First-principles data

HISS run on MoNi₄Si₉Ti (Cm), neutral Ni self-interstitial, 45-atom cell finished: density of states within about 0.4 eV of the Fermi level = 0.256 states/eV per atom